Formula; Case; Method; ⁶⁹Ga quadrupole coupling constant [MHz]; ∫(ρ↑ − ρ↓) dV over the atom's Voronoi cell [electrons]
wurtzite gallium nitride; Ca_Ga–Mg_Ga, charge -1, spin 1/2, about Cs symmetry, nucleus: Ga with 4 N at 1.93 to 1.95 Å, 4.65 Å from the atom with the most spin, mean of 2 alike; r2SCAN on HSE06 geometries; -3.45; 0.003